Within hybrid DFT (HSE06), Cd on In's site in zinc-blende InP (space group F-43m) (charge -1) is found to have a d(Cd–P) for the 4 closest P atoms of 2.56 Å and a Cd–P stretching force constant for the 4 nearest P neighbors of 4.2 eV/Å².